Calculated properties

Within r2SCAN+rVV10 on rescaled r2SCAN geometries, the O–vacancy complex in aluminum (Fm-3m) (vacancies in thermal equilibrium, H2O and H2 partial pressures of 1 bar each, neglecting compound formation) (remark: not checked against measurements; beyond the dilute limit, so only a formal value) is found to have a log10 of the solubility in O atoms per host atom (100 °C) of 7.3, a log10 of the solubility in O atoms per host atom (400 °C) of 3.5 and a log10 of the solubility in O atoms per host atom (800 °C) of 1.9.
Within RPBE on rescaled r2SCAN geometries, the O–vacancy complex in platinum (Fm-3m) (vacancies in thermal equilibrium, H2O and H2 partial pressures of 1 bar each, neglecting compound formation) (remark: not checked against measurements; run without spin, though r2SCAN would give the crystal moments) is found to have a log10 of the solubility in O atoms per host atom (100 °C) of -49.2, a log10 of the solubility in O atoms per host atom (400 °C) of -27.8 and a log10 of the solubility in O atoms per host atom (800 °C) of -17.8.
Within DFT-r2SCAN, interstitial O in TaN (P-62m) (under 1 bar of O2, if no compound forms) (remark: not checked against measurements; beyond the dilute limit, so only a formal value) is found to have a log10 of the solubility in O atoms per host atom (100 °C) of 25.9, a log10 of the solubility in O atoms per host atom (400 °C) of 12.0 and a log10 of the solubility in O atoms per host atom (800 °C) of 5.5.
Interstitial O in AuAl2 (Fm-3m) (under 1 bar of O2, if no compound forms) was studied in PBEsol on rescaled r2SCAN geometries (remark: not checked against measurements; beyond the dilute limit, so only a formal value), where its log10 of the solubility in O atoms per host atom (100 °C) equals 18.4, its log10 of the solubility in O atoms per host atom (400 °C) equals 8.6 and its log10 of the solubility in O atoms per host atom (800 °C) equals 4.2.
Within PBEsol on rescaled r2SCAN geometries, interstitial oxygen (O_i) in palladium (Fm-3m) (H2O/H2 atmosphere at 1 bar per gas, in the absence of compound formation) (remark: the same calculation in r2SCAN missed its lab check on heats of solution; run without spin, though r2SCAN would give the crystal moments) is found to have a log10 of the solubility in O atoms per host atom (100 °C) of -46.4, a log10 of the solubility in O atoms per host atom (400 °C) of -26.6 and a log10 of the solubility in O atoms per host atom (800 °C) of -17.2.
Interstitial oxygen (O_i) in tungsten (Im-3m) (O2 partial pressure of 1 bar, provided no compound precipitates) was studied in RPBE on rescaled r2SCAN geometries (remark: the same calculation in r2SCAN missed its lab check on heats of solution), where its log10 of the solubility in O atoms per host atom (100 °C) equals -21.1, its log10 of the solubility in O atoms per host atom (400 °C) equals -13.6 and its log10 of the solubility in O atoms per host atom (800 °C) equals -10.0.
Interstitial oxygen (O_i) in dititanium nitride (P42/mnm) (H2O/H2 atmosphere at 1 bar per gas, in the absence of compound formation) was studied in PBEsol on rescaled r2SCAN geometries (remark: not checked against measurements; beyond the dilute limit, so only a formal value), where its log10 of the solubility in O atoms per host atom (100 °C) equals 21.9, its log10 of the solubility in O atoms per host atom (400 °C) equals 11.2 and its log10 of the solubility in O atoms per host atom (800 °C) equals 6.3.
Interstitial oxygen (O_i) in metallic rhodium (Fm-3m) (O2 partial pressure of 1 bar, provided no compound precipitates) was studied in DFT-r2SCAN (remark: this method missed its lab check on heats of solution), where its log10 of the solubility in O atoms per host atom (100 °C) equals -19.2, its log10 of the solubility in O atoms per host atom (400 °C) equals -12.7 and its log10 of the solubility in O atoms per host atom (800 °C) equals -9.7.
Interstitial oxygen (O_i) in tantalum monocarbide (Fm-3m) (H2O/H2 atmosphere at 1 bar per gas, in the absence of compound formation) was studied in RPBE on rescaled r2SCAN geometries (remark: not checked against measurements), where its log10 of the solubility in O atoms per host atom (100 °C) equals -65.5, its log10 of the solubility in O atoms per host atom (400 °C) equals -37.2 and its log10 of the solubility in O atoms per host atom (800 °C) equals -23.9.
Interstitial oxygen (O_i) in dinickel silicide (Pnma) (O2 partial pressure of 1 bar, provided no compound precipitates) was studied in DFT-r2SCAN (remark: not checked against measurements), where its log10 of the solubility in O atoms per host atom (100 °C) equals -6.0, its log10 of the solubility in O atoms per host atom (400 °C) equals -5.4 and its log10 of the solubility in O atoms per host atom (800 °C) equals -5.1.
Within r2SCAN+rVV10 on rescaled r2SCAN geometries, interstitial oxygen (O_i) in trinickel aluminide (Pm-3m) (H2O/H2 atmosphere at 1 bar per gas, in the absence of compound formation) (remark: not checked against measurements; run without spin, though r2SCAN would give the crystal moments) is found to have a log10 of the solubility in O atoms per host atom (100 °C) of -26.6, a log10 of the solubility in O atoms per host atom (400 °C) of -15.7 and a log10 of the solubility in O atoms per host atom (800 °C) of -10.5.
Interstitial oxygen (O_i) in Ru2Al3 (I4/mmm) (O2 partial pressure of 1 bar, provided no compound precipitates) was studied in RPBE on rescaled r2SCAN geometries (remark: not checked against measurements; beyond the dilute limit, so only a formal value), where its log10 of the solubility in O atoms per host atom (100 °C) equals 5.3, its log10 of the solubility in O atoms per host atom (400 °C) equals 0.9 and its log10 of the solubility in O atoms per host atom (800 °C) equals -1.1.
Within RPBE on rescaled r2SCAN geometries, interstitial oxygen (O_i) in titanium monosilicide (Pnma) (O2 partial pressure of 1 bar, provided no compound precipitates) (remark: not checked against measurements; beyond the dilute limit, so only a formal value) is found to have a log10 of the solubility in O atoms per host atom (100 °C) of 6.2, a log10 of the solubility in O atoms per host atom (400 °C) of 1.4 and a log10 of the solubility in O atoms per host atom (800 °C) of -0.8.
Within r2SCAN+rVV10 on rescaled r2SCAN geometries, interstitial oxygen (O_i) in Mo3Al (Pm-3n) (H2O/H2 atmosphere at 1 bar per gas, in the absence of compound formation) (remark: not checked against measurements) is found to have a log10 of the solubility in O atoms per host atom (100 °C) of -31.4, a log10 of the solubility in O atoms per host atom (400 °C) of -18.1 and a log10 of the solubility in O atoms per host atom (800 °C) of -11.7.